{"formula": "CuPt-ordered GaAlAs2", "sg": "R3m", "case": "(01-15) surface", "xc": "r²SCAN+rVV10", "remark": "may be polar", "surface energy per unit area [J/m²]": 1.18}
{"formula": "tetragonal TiPtSr₂O₆ (121) surface", "sg": "I4/m", "xc": "r²SCAN", "surface energy per unit area [J/m²]": 1.46}
{"formula": "orthorhombic GaHf₃N (001) surface", "sg": "Cmcm", "xc": "r²SCAN", "surface energy per unit area [J/m²]": 2.20}
{"formula": "orthorhombic diindium pentatelluride (010) surface", "sg": "Cmcm", "xc": "r²SCAN+rVV10", "surface energy per unit area [J/m²]": 0.19}